First-principles data

crystal  symmetry  system  method  remark  result
Co2NiPt2  Amm2, orthorhombic  -  r2SCAN  -  mean distance from Ni to its 12 nearest neighbours 2.627 Å
Cu2GeO4  C2/c, monoclinic  Fe on the Cu site, 1 in 8  HSE06  doubtful  calculated widest gap near the Fermi level 1.208 eV
IrLa3Pt  C2/m, monoclinic  -  r2SCAN  -  lattice constant a 15.14 Å; lattice constant b 4.341 Å; lattice constant c 9.866 Å
Al4CoNi3  Cmmm, orthorhombic  Zn on the Al site, 12.5% Zn  PBEsol+DMFT  -  largest lasting moment of a d shell in the paramagnet 0.286 μB; largest instantaneous moment of a d shell 1.339 μB
Ba3Ag5  Cmcm  -  HSE06  -  density of states within about 0.4 eV of the Fermi level 0.412 states/eV per atom
Ba3Mg2Zn  P4/mmm, tetragonal  neutral native Zn interstitial, 24-atom cell  HSEsol  -  density of states within about 0.4 eV of the Fermi level 0.748 states/eV per atom
AlB2-type YB2  P6/mmm  (10-11) surface, 20.5 Å film  LDA  doubtful: it includes the strain energy of another functional's geometry  surface energy 2.02 J/m²
GdIS  -  Bi on the S site in a sheet, 1 in 12  HISS  doubtful  electron affinity 5.05 eV
As2PdY  C2/m, monoclinic  Au on the Pd site, 1 in 8  r2SCAN  doubtful: the cells may differ in a second way, such as a distortion that only some of them made, so their differences needn't come from the stated change  lattice constant a 5.746 Å; lattice constant b 5.749 Å; lattice constant c 10.05 Å; mean distance from the doped site to its 8 nearest neighbours 2.779 Å; change in volume per atom 0.834 %
Hf5N6Ti  P-6m2, hexagonal  Bi on the Hf site (site 3 of 3), 1 in 20  PBEsol  -  density of states within about 0.4 eV of the Fermi level 0.259 states/eV per atom
Ca5MnSe6  C2/m  neutral Se interstitial, 36-atom cell  HSE06  -  calculated widest gap near the Fermi level 2.632 eV; calculated gap between filled and empty levels 2.632 eV; net spin moment of the cell 15 μB; largest spin moment on one atom 4.680 μB
(101)-oriented BIr4Mg2Sc2 surface  I4/mmm, tetragonal  18.7 Å film  HSE12s  -  calculated band gap 0.00 eV